Calculated properties

Crystal; Space group; System; Theory; Remark; Result; lab value
orthorhombic GeSi8C; Imm2, orthorhombic; -; DFT (PBE); -; formation energy 0.18 eV per atom; -
Pd3Hg; Pm-3m; -; r2SCAN+rVV10; -; "density of states within about 0.2 eV of the Fermi level 0.942 states/eV per atom; mean Fermi velocity 3.594 10⁵ m/s; shear modulus (Hill average) 36.61 GPa; Young's modulus (Hill average) 102.3 GPa; elastic constant C11 189.4 GPa; elastic constant C12 155.1 GPa"; -
tetragonal MgSc2Ga2; P4/mbm, tetragonal; -; DFT (r2SCAN); -; computed band gap 0.00 eV; -
hexagonal lanthanum(III) oxide; P-3m1, trigonal; +0.75% biaxial strain in the (0001) plane; DFT (PBEsol); -; "energy relative to the unstrained cell 1.204 meV/atom; mean in-plane stress, positive in tension 1.709 GPa"; -
tetragonal tungsten(IV) oxide; P42/mnm, tetragonal; on the lattice of SnO2; DFT (r2SCAN); without LO-TO splitting; highest zone-center phonon 596 cm⁻¹; -
MgAg2In; Fm-3m; -; PET-OMat-S (machine-learned potential); without LO-TO splitting; highest zone-center phonon 187 cm⁻¹; -
rhombohedral ordered Ga0.5Al0.5Sb; R3m, rhombohedral; +2% biaxial strain in the (0001) plane, other dimensions held; DFT-LDA; doubtful: the gap is so narrow that the bands may be crossed or inverted; computed band gap 0.06 eV; -
10H-zinc(II) sulfide; -; -; DFT (PBEsol); -; electron effective mass 0.17 electron masses; ZnS (hexagonal (C6v)): electron mass = 0.28 m_e (single crystal)